Calculations on AlBPN [P3m1] with PBE (remark: doubtful: the cell and its end members may not have kept one structure) yield an alloy formation enthalpy from the P3m1 parent compounds AlBN₂ and AlBP₂ of -184.7 meV per atom.
Calculations on Al₂B₂P₃N [P3m1] with PET-OMat-S (machine-learned potential) (remark: doubtful: the cell and its end members may not have kept one structure) yield an alloy formation enthalpy from the P3m1 parent compounds AlBN₂ and AlBP₂ of -30.96 meV per atom.